DFT results

clean α-Al$_{2}$O$_{3}$(0001) surface, surface Al atom (bonded to 3 O, and to C of the adsorbate; 0.6 Å above the adsorbate-free surface's top heavy atom) beside reacted GaEt3 (split into C4H10Ga (on Al and O) and C2H5 (on Al)), θ = 0.73 nm⁻² by HSE06 ΔSCF on r²SCAN+rVV10 geometries (remark: its lab check passed, but had no case like this; its calibration, in a metal, may not carry over; other products may be lower) → core-level Al 2p3/2 binding energy (from the vacuum level of the adsorbate-free surface, calibrated to one measured line) 77.56 eV
coincidence interface of tetragonal MoSi2(110) with N-terminated TiN(111), near-coincidence 4:9 cell, rotated through 0.1°, TiN layer under 0.9% and 0.6% in-plane strain by r²SCAN (remark: this method missed its lab check; an idealized interface; a lower structure may exist) → work of adhesion 2.27 J/m², work of separation (each face keeping its interfacial atoms) 3.15 J/m²
TiAl$_{2}$ (Cmmm), paired Al and Ti vacancies, a < b setting by PBEsol + transition-state theory with r²SCAN vibrations (remark: the same calculation in r2SCAN missed its lab check on diffusion in compounds; a lower path may exist) → log10 of the defect's own diffusion coefficient in cm²/s at 300 °C (along b) -14.9
wurtzite AlN co-doped with Li (4.17% of cation sites) and Hf (8.33% of cation sites), unstressed, disorder represented by a single Al$_{42}$Hf$_{4}$Li$_{2}$N$_{48}$ quasirandom cell by r²SCAN+rVV10 (remark: this method missed its lab check) → optical permittivity perpendicular to c 4.47, optical permittivity along c 4.70